Calculated properties

[PET-MAD-S 1.6 (machine-learned potential)] Cu2CdSiSe4 in I-4, #82 (remark: without LO-TO splitting): ω_max(Γ) = 371 cm⁻¹